* Si(OH)F2-CH3 Si-C bond oxidation by H2O2/F⁻(aq), cluster model of low-k organosilicate glass, multi-step oxidation pathway, 3 extra explicit waters, 1 mol L⁻¹ pre-associated etchant: r2SCAN-D4/SMD//B3LYP-D4 (remark: this method missed its lab check) Gibbs energy of the reactant complex relative to the separated reactants (25 °C) 5.0 kJ/mol, Gibbs energy of the first transition state relative to the separated reactants (Si-O forms and H transfer, 25 °C) 32.4 kJ/mol, Gibbs energy of the intermediate relative to the separated reactants (adduct, 25 °C) 26.3 kJ/mol, Gibbs energy of the second transition state relative to the separated reactants (C-O forms, Si-C breaks, O-O breaks and H transfer, 25 °C) 69.4 kJ/mol, Gibbs energy of the product complex relative to the separated reactants (25 °C) -332.4 kJ/mol